Calculated properties

* Cr1 Pt1 (No. 51): DFT-PBEsol (remark: not the ground state; doubtful) polycrystalline transverse sound velocity 3.109 km s⁻¹, elastic Debye temperature θ$_{D}$ 438.3 K
* Ag1 Se1 Te1 Y1 (No. 10): PET-MAD-S 1.6 (machine-learned potential) formation energy from the elements -1.25 eV atom⁻¹
* Ba1 Ce1 Co2 O6 (No. 123), at 2 gigapascals: DFT-PBEsol electronic DOS in a window of about ±0.2 eV centered on the Fermi energy 0.800 states/eV per atom, degree of spin polarisation around E$_{F}$ -65.65 %
* Bi1 Sb1 Se2 Te2 (No. 8): DFT-PBEsol electron effective mass m* 0.20 m₀
* La3YAu4Sn4 (C2/m): BLYP electronic DOS in a window of about ±0.4 eV centered on the Fermi energy 0.491 states/eV per atom
* As1 B4 P3 (No. 121), -3% [001] uniaxial strain: DFT-HSE06 calculated bandgap 1.35 eV
* C2 Nb3 P2 Sc1 (No. 156), +0.5% [1$\bar{1}$00] uniaxial strain: DFT-r2SCAN electronic DOS in a window of about ±0.2 eV centered on the Fermi energy 0.221 states/eV per atom, strain-induced change in total energy 0.304 meV/atom, uniaxial stress (+ tensile, − compressive) 1.406 GPa
* Co2 Ni1 Sn1 (No. 123): DFT-HSE06 (remark: doubtful: it relaxed to a cell whose proportions differ from the given one's by over 8%) formation energy from the elements -0.13 eV atom⁻¹
* In8 Sn3 (No. 12): PET-OMAD-S (machine-learned potential) (remark: without LO-TO splitting) highest Γ-point phonon frequency 105 1/cm
* Cd1 Zr4 (No. 12): SOGGA calculated bandgap 0.00 eV
* TaW2Ge (Ama2): DFT-PBEsol formation energy from the elements -0.06 eV atom⁻¹
* Cd1 Ir1 O5 Sr2 (No. 71): DFT-PBEsol electronic DOS in a window of about ±0.2 eV centered on the Fermi energy 0.349 states/eV per atom
* AuBe5-type UNi$_{5}$, +1% isotropic strain within the (001) plane: DFT-PBEsol (remark: without LO-TO splitting) highest Γ-point phonon frequency 408 1/cm
* Al2SSe2 (I41md), -1.2% uniaxial strain along [110]: MGGAC electron effective mass m* 0.43 m₀
* In1 Mn1 Rh2 (No. 123): SCAN electronic DOS in a window of about ±0.2 eV centered on the Fermi energy 0.468 states/eV per atom, mean Fermi velocity ⟨v$_{F}$⟩ 4.070 10⁵ m/s, degree of spin polarisation around E$_{F}$ 40.09 %, maximum atom-resolved spin moment 3.903 μB
* Al2 Fe1 Ir2 Mn1 Nb2 (No. 115), -0.75% isotropic strain within the (001) plane: MS1 net magnetization 0.12 μB/atom